Calculated properties

formula	symmetry	system	theory	remark	result
alpha-alumina	-	N-on-O substitution next to a N-on-O substitution, charge +2, spin 1, about C1 symmetry, nucleus: Al with 5 O at 1.79 to 1.98 Å and 1 N at 2.25 Å, 2.25 Å from the atom with the most spin	PBEsol on HSE06 geometries	the isotropic part lacks core polarization	a_iso(²⁷Al) 12.2 MHz; axial part b of the aluminum-27 hyperfine interaction (A∥ = A_iso + 2b) 2.62 MHz
SiH3(NEt2) adsorbed on bare Ru(0001)	-	coverage 0.99 per nm², reacted: split into SiC4H10N (on Ru) and 3 × H (on Ru), 2 Si-H and 1 C-H bonds opened	r²SCAN+rVV10	-	non-local van der Waals contribution to the adsorption energy -0.87 eV
InGaZnO4	P2/m	W on In's site next to a vacancy of Zn, Ga and Zn ordered in rows, charge +2, spin 1/2, on the In site with 6 O at a mean 2.19 Å, about C1 symmetry, nucleus: O with 1 Ga at 1.87 Å and 1 Zn at 2.00 Å, with the most spin	HSE06	not fully relaxed	oxygen-17 hyperfine interaction tensor eigenvalue closest to zero 82.4 MHz; ¹⁷O principal hyperfine coupling constant (middle by magnitude) 83.8 MHz; largest-magnitude principal value of the ¹⁷O hyperfine tensor -302 MHz; core-polarisation term of the isotropic ¹⁷O HFCC 110 MHz
the reaction Ir(acac)(CO)2(g) + 9/2 CH3OH(g) → Ir(s) + 4 CH3CHO(g) + 7/2 HCHO(g) + H2O(g)	-	acac: acetylacetonate	RPBE//rev-vdW-DF2	this method missed its lab check, putting depositions too far uphill	electronic energy of reaction 2.94 eV; ΔG_rxn (200 °C, each gas at 1 bar) 0.09 eV; ΔG_rxn (300 °C, each gas at 1 bar) -0.38 eV; ΔG_rxn (400 °C, each gas at 1 bar) -0.86 eV
a-In-Ga-O (cation ratio In:Ga = 1:5)	-	O atom (neighbours Ga at 1.83 Å (which has 4 O), Ga at 1.90 Å (5 O), Ga at 1.98 Å (6 O); 2.98 Å from the defect) at an O vacancy holding two H (charge +1; as H2; the missing O was bonded to 3 Ga; nearest metals Ga at 2.2 Å, Ga at 2.2 Å, Ga at 2.5 Å, In at 3.5 Å and Ga at 3.7 Å)	r2SCAN	a learned potential made the glass; it may ionize in a larger cell; this form is never the stable one in HSE06	l = 0 component of the spin population in the atom's PAW augmentation sphere 0.006 electrons; p component of the local spin magnetization in the PAW sphere 0.028 electrons
amorphous SiO2 with 1.4 free OH per nm²	-	ligand transfer O* + NbCl5 → O-NbCl4* + Cl*, which hands Cl to a top Si atom (originally bonded to 4 O), periodic surface cell, 1.45 nm² in area	rev-vdW-DF2//r²SCAN+rVV10	not checked against measurements; one patch of a glass that a learned potential made; the site is in a strained three-membered ring; the surface is metastable, as it has a lower form	adsorption energy before reaction (negative if bound) -0.80 eV; energy of the product relative to the separated reactants -1.40 eV
LiNbO3	R3c	LiNbO3-type structure, in compression along [10-10], other stresses relaxed	PBEsol	past the first instability in r2SCAN	true stress in compression at 18% strain 40.8 GPa; true stress in compression at 20% strain 46.0 GPa; true stress in compression at 21% strain 47.4 GPa; true stress in compression at 22% strain 45.8 GPa
bare W(110)	-	reaction Hf(NMe2)4 → C8H23HfN4* + H* (by C-H scission; Hf(NMe2)4 = tetrakis(dimethylamido)hafnium) at a full inhibitor layer of pyrrole (bound by pyrrole → C4H4N* + ½ H2; 4.7 per nm²), less one molecule per cell,, 1.48 nm² cell	r²SCAN+rVV10	-	Bader charge on the reacting W atom in the transition state 0.20 e; Bader charge on the reacting C atom in the transition state 0.35 e; Bader charge on the reacting H atom in the transition state -0.30 e
alpha-molybdenum disilicide	I4/mmm	(100) single crystal, transport along [010], fully diffuse surface scattering (p = 0)	r²SCAN + a Boltzmann size-effect model	not checked against measurements; its bulk resistivity comes from a calculation that missed its lab check	ρ_film (5 nm, 295 K) 63.6 μΩ-cm; ρ_film (10 nm, 295 K) 44.9 μΩ-cm; ρ_film (20 nm, 295 K) 33.3 μΩ-cm
the gas-phase reaction As(NCO)3 → As(NCO)2 + NCO	-	-	a collision-limit estimate on ωB97M-V//PBE0-D3(BJ)	not checked against measurements	maximum possible log10 k∞ at 200 °C, k∞ in s⁻¹ -15.9; maximum possible log10 k∞ at 300 °C, k∞ in s⁻¹ -9.9; maximum possible log10 k∞ at 400 °C, k∞ in s⁻¹ -5.6
Mn-for-W substitution in a freestanding 2H-phase WS2 monolayer	-	-	HSE06	such values missed their lab check	(−/2−) thermodynamic transition level above the valence band edge 2.62 eV; (−/2−) thermodynamic transition level below the conduction band edge -0.26 eV; ε(-1/-2) vs. vacuum -3.49 eV
SrHg2	Imma	r2SCAN structure, axes a < b < c	r²SCAN + SOC + Boltzmann transport with a constant mean free path	not checked against measurements	orbital magnetoresistance with the field perpendicular to the current (three-axis average, field × mean free path = 100 T nm) 2.4 %; orbital magnetoresistance with the field perpendicular to the current (three-axis average, field × mean free path = 1000 T nm) 56 %; longitudinal Lorentz-force magnetoresistance Δρ/ρ0 (three-axis mean, B × mean free path = 100 T nm) 0.88 %; longitudinal Lorentz-force magnetoresistance Δρ/ρ0 (three-axis mean, B × mean free path = 1000 T nm) 19 %